Within r²SCAN, the (221) surface plane of Nb3V (No. 63) is found to have a workfunction of 4.51 eV.
La3MgAl2 (No. 164) was studied in r²SCAN, where its mean E_vac for a set of vacancies equals 0.89 eV.